DFT results

Crystal, Symmetry, Case, Theory, Remark, Result
MgPd5Ag4, P4/mmm, -, r2SCAN+SOC, -, density of states within about 0.2 eV of the Fermi energy 0.249 states/eV per atom
Ba2Au6AgZn(010), "C2/m, no. 12", 10.3 Å thick, HSE12s, -, calculated bandgap energy 0.00 eV
Y3InS, Cmcm, "P substituting for S, 1 in 6", PBEsol, -, density of states within about 0.4 eV of the Fermi energy 0.739 states/eV per atom
cadmium carbodiimide, "R-3m, no. 166", "Pb_{Cd}, 1 of 13 replaced", HSE06, doubtful: it includes the strain energy of another functional's geometry, substitutional energy 0.62 eV
RbK3Na2As2, P3m1, "(11-20) surface, 8.0 Å film", r2SCAN+rVV10, -, CBM depth below vacuum 2.37 eV
TiWN, I41md, "(110) surface, 6.0 Å film", PBEsol, -, density of states within about 0.2 eV of the Fermi energy 0.828 states/eV per atom
V3Mo2Cr4, "P-3m1, no. 164", -, r2SCAN, -, density of states within about 0.2 eV of the Fermi energy 0.524 states/eV per atom
antimony oxysulfide(110), "Cmc21, no. 36", 11.1 Å thick, r2SCAN, -, valence band maximum below the vacuum level 5.79 eV
Sr3Pd7Al2, "R-3m, no. 166", -, PBEsol, -, bulk modulus 96 GPa
BaAu2SnS4, I222, "(010) surface, 11.5 Å film", HSE06, -, calculated E_g (direct) 2.483 eV
SrScAg2, "P4/mmm, no. 123", "Mg_{Ag}, 1 of 16 replaced", PBEsol, -, substitutional energy 0.58 eV
Y3Pd12In, "P4/mmm, no. 123", -, r2SCAN, -, a 4.081 angstrom; cell parameter along the c axis 16.22 angstrom